DFT results

1. BCl2 adsorbed on α-cristobalite SiO2(101) with 4.9 single silanols per nm², coverage 0.61 per nm², intact: r2SCAN+rVV10 (remark: at best metastable, as a reacted form is lower in r2SCAN+rVV10) surface deformation energy 0.38 eV, deformation energy of the adsorbate 0.21 eV, interaction energy (E_int) of the distorted fragments, adsorbate and surface -1.40 eV, non-local van der Waals contribution to the adsorption energy -0.20 eV, adsorption-induced change in zero-point energy 0.05 eV, highest adsorbate harmonic frequency 797 cm-1
2. HfCp(NMe2)3 adsorbed on Si(100)-(2×1), with one F on each dimer atom, adsorbed as the whole molecule, 0.85 per square nanometre: r2SCAN+rVV10 (remark: partly dissociated, with a bond stretched by over 18%; at best metastable, as a reacted form is lower in r2SCAN+rVV10) surface deformation energy 2.37 eV, deformation energy of the adsorbate 1.73 eV, interaction energy (E_int) of the distorted fragments, adsorbate and surface -5.32 eV, non-local van der Waals contribution to the adsorption energy -0.85 eV
3. F2 adsorption complex on hydroxylated m-HfO2(-111) (2.3 terminal OH/nm², 2.3 bridging OH/nm², 2.3 H2O/nm²), adsorbed as the whole molecule, 0.76 per square nanometre: r2SCAN+rVV10 (remark: at best metastable, as a reacted form is lower in r2SCAN+rVV10) surface deformation energy 0.10 eV, deformation energy of the adsorbate 0.22 eV, interaction energy (E_int) of the distorted fragments, adsorbate and surface -0.67 eV, non-local van der Waals contribution to the adsorption energy -0.12 eV, adsorption-induced change in zero-point energy 0.02 eV, highest adsorbate harmonic frequency 621 cm-1
4. InMe3 adsorbed on hydroxylated α-Al2O3(0001), with 15.3 bridging OH per nm², adsorbed as the whole molecule, 0.73 per square nanometre: r2SCAN+rVV10 surface deformation energy 0.16 eV, deformation energy of the adsorbate 0.29 eV, interaction energy (E_int) of the distorted fragments, adsorbate and surface -1.74 eV, non-local van der Waals contribution to the adsorption energy -0.42 eV